First-principles data

1. orthorhombic SnAg2BaS4 (I222, #23), uniaxial strain ε = -1.2% along [010]: hybrid DFT (HSE06) (remark: without LO-TO splitting) top optical phonon 356 cm⁻¹
2. PtNiSe4 (C2/m), on the lattice of PtNiS4: r²SCAN+D3(BJ) (remark: without LO-TO splitting) top optical phonon 297 cm⁻¹
3. Ga3AlBP5 (R3m), -0.75% uniaxial strain along [11-20]: DFT (r2SCAN) (remark: without LO-TO splitting) top optical phonon 709 cm⁻¹
4. tetragonal trititanium aluminide (I4/mmm, #139): DFT (r2SCAN) (remark: without LO-TO splitting) top optical phonon 331 cm⁻¹
5. monoclinic BiAsTe2S (P2/m, #10): DFT (LDA) (remark: without LO-TO splitting) top optical phonon 238 cm⁻¹
6. hexagonal Zr2N2Se (P63/mmc, #194), external pressure of 4 GPa: hybrid DFT (HSE06) (remark: without LO-TO splitting) top optical phonon 675 cm⁻¹
7. trigonal Hg2Zn2SeTe3 (P3m1, #156): PET-MAD-S 1.6 (machine-learned potential) (remark: without LO-TO splitting) top optical phonon 189 cm⁻¹
8. trigonal SnHf2SSe5 (P3m1, #156), uniaxial strain ε = +0.8% along [11-20]: r²SCAN+D3(BJ) (remark: without LO-TO splitting) top optical phonon 299 cm⁻¹
9. cubic aluminum niobate (F-43m, #216), external pressure of 4 GPa: DFT (r2SCAN) (remark: without LO-TO splitting) top optical phonon 1097 cm⁻¹
10. rhombohedral Ba2NaKBr6 (R3, #146): MACE-MPA-0+D3(BJ) (machine-learned potential) (remark: without LO-TO splitting) top optical phonon 141 cm⁻¹
11. K3Ag3As2 (R-3m): DFT (PBEsol) (remark: without LO-TO splitting) top optical phonon 243 cm⁻¹
12. TiMo2Si2C5 (R3m), -2% biaxial strain in the (0001) plane: DFT (r2SCAN) (remark: without LO-TO splitting) top optical phonon 799 cm⁻¹
13. BaPbWO6 (P312): DFT (r2SCAN) (remark: without LO-TO splitting) top optical phonon 765 cm⁻¹
14. trigonal InCu2LaO4 (P-3m1, #164), biaxial ε∥ = +3%, (0001) plane: HISS+SOC (remark: without LO-TO splitting) top optical phonon 728 cm⁻¹
15. InAlPb2 (P4/mmm): hybrid DFT (HSE06) (remark: doubtful: it relaxed to a cell whose proportions differ from the given one's by over 8%; without LO-TO splitting) top optical phonon 171 cm⁻¹
16. orthorhombic Sn2Ba3O7 (Cmmm, #65): DFT (r2SCAN) (remark: without LO-TO splitting) top optical phonon 683 cm⁻¹